Simulation summary

PbZrS3 [Pnma] by DFT (r2SCAN) => hole mass (along b) 0.89 m_e, hole mass (along a) 1.0 m_e, hole mass (along c) 3.0 m_e
Mg5Au6 [Immm] by DFT (r2SCAN) => permittivity at 633 nm (ε1) -28, permittivity at 633 nm (ε2) 17
Na2Ag2USe4 [C2/m] by DFT (r2SCAN) => electron density of states mass 2.8 m_e, effective density of conduction states at 300 K 1.2e+20 per cm³, distance to the next conduction band of its spin 0.19 eV, distance to the conduction bottom of the other spin 0.79 eV, hole mass 1.6 m_e, hole density of states mass 2.1 m_e
K2SrF4 [Pbam] by DFT (r2SCAN) => volume 18.9 Å³/atom
La3Mg7Ge4 [C2/m] by DFT (r2SCAN) => states at the Fermi level 0.30 per eV per atom
La2CuCoO6 [P21/c] by r2SCAN+U => mean electron effective mass 1.40 m_e
CuAsOSe [P21] by DFT (r2SCAN) => r2SCAN gap without the coupling 0.93 eV
BiMg2SbO6 [R3] by r2SCAN shifted to the HSE06 gap => onset of direct absorption at 1 per μm 3.77 eV, computed onset above band gap 0.14 eV, onset of direct absorption at 10 per μm 4.40 eV, direct absorption at 589 nm 0.00 per μm, efficiency of an ideal solar cell 0.5 μm thick by direct absorption 0.3 %